Within HSE06 on r2SCAN geometries, an In atom (bonded to 5 O; to 6 O without the defect; 3.80 Å from the defect) at interstitial H (charge -1; as a hydroxyl; nearest metals Zn at 2.5 Å, In at 2.6 Å, In at 2.6 Å, Zn at 2.7 Å and In at 2.9 Å) in indium zinc oxide (amorphous, 2 In per 1 Zn) (remark: such values missed their lab check, which had only other elements; a learned potential made the glass; it may ionize in a larger cell; metals trap two of the electrons, and in HSE06 such forms are almost never as stable as charge +1; includes a lasting rearrangement of the glass) is found to have a C_Q (e²qQ/h) of ¹¹⁵In of 193 MHz.

Within LAK on r2SCAN geometries, an In atom (neighbours O at 2.12, 2.12, 2.14, 2.14 and 2.18 Å; nearest metal Ga at 3.27 Å; 2.84 Å from the defect) at interstitial H (charge +1; as a hydroxyl; nearest metals In at 2.4 Å, In at 2.6 Å, Ga at 2.8 Å, In at 2.8 Å and In at 3.0 Å) in indium gallium oxide (amorphous, 3 In per 1 Ga) (remark: such values missed their lab check, which had only other elements; a learned potential made the glass; includes a lasting rearrangement of the glass) is found to have a C_Q (e²qQ/h) of ¹¹⁵In of 281 MHz and a ηQ of 0.28.

An In atom (with a share of the trapped electrons; neighbours O at 2.08, 2.13 and 2.18 Å; nearest metal In at 2.95 Å; 4.0 Å from the defect) at an O vacancy holding one H (charge -1; as H on metal; the missing O was bonded to 2 In, 1 Ga and 1 Zn; nearest metals Ga at 1.9 Å, Zn at 2.1 Å, In at 2.2 Å, In at 2.4 Å and In at 3.6 Å) in amorphous In-Ga-Zn oxide (In:Ga:Zn = 3:2:1) was studied in HSE06 on r2SCAN geometries (remark: such values missed their lab check, which had only other elements; a learned potential made the glass; it may ionize in a larger cell; metals trap two of the electrons, and in HSE06 such forms are almost never as stable as charge +1), where its C_Q (e²qQ/h) of ¹¹⁵In equals -207 MHz and its ηQ equals 0.78.

Within LAK on r2SCAN geometries, an In atom (bonded to 6 O at 2.13 to 2.32 Å) in glassy In2O3 (undefected host, quenched structure no. 6) (remark: such values missed their lab check, which had only other elements; a learned potential made the glass) is found to have a C_Q (e²qQ/h) of ¹¹⁵In of 97 MHz.

Within LAK on r2SCAN geometries, an In atom (bonded to 5 O; 3.45 Å from the defect) at an O vacancy (charge 0; the missing O was bonded to 3 Ga; nearest metals Ga at 1.4 Å, Ga at 1.9 Å, Ga at 2.3 Å, In at 3.4 Å and Ga at 3.7 Å) in amorphous In-Ga oxide (In:Ga = 1:1) (remark: such values missed their lab check, which had only other elements; a learned potential made the glass) is found to have a C_Q (e²qQ/h) of ¹¹⁵In of -145 MHz.

Within HSE06 on r2SCAN geometries, an In atom (with a share of the trapped electrons; neighbours O at 2.12, 2.21, 2.26, 2.31 and 2.48 Å; nearest metal Ga at 2.77 Å; 2.0 Å from the defect) at an O vacancy (charge 0; the missing O was bonded to 2 In and 1 Ga; nearest metals Ga at 1.6 Å, In at 2.0 Å, In at 2.6 Å, In at 3.1 Å and In at 3.4 Å) in indium gallium oxide (amorphous, 2 In per 1 Ga) (remark: such values missed their lab check, which had only other elements; a learned potential made the glass; the sign means little, as η is near 1) is found to have a C_Q (e²qQ/h) of ¹¹⁵In of -66 MHz and a ηQ of 0.94.

An In atom (bonded to 5 O and 1 H; to 6 O without the defect; 2.01 Å from the defect) at an O vacancy holding one H (charge +1; as H on metal; the missing O was bonded to 3 In and 1 Zn; nearest metals In at 1.8 Å, In at 2.0 Å, Zn at 2.2 Å, In at 2.4 Å and In at 3.4 Å) in indium zinc oxide (amorphous, 5 In per 1 Zn) was studied in DFT (r2SCAN) (remark: such values missed their lab check, which had only other elements; a learned potential made the glass; includes a lasting rearrangement of the glass), where its C_Q (e²qQ/h) of ¹¹⁵In equals 289 MHz and its ηQ equals 0.11.

Within LAK on r2SCAN geometries, an In atom (bonded to 5 O; 3.14 Å from the defect) at interstitial H (charge +1; as a hydroxyl; nearest metals Ga at 2.4 Å, In at 2.8 Å, Ga at 2.8 Å, Ga at 3.0 Å and In at 3.1 Å) in amorphous In-Ga-Zn oxide (In:Ga:Zn = 1:4:1) (remark: such values missed their lab check, which had only other elements; a learned potential made the glass) is found to have a C_Q (e²qQ/h) of ¹¹⁵In of -146 MHz.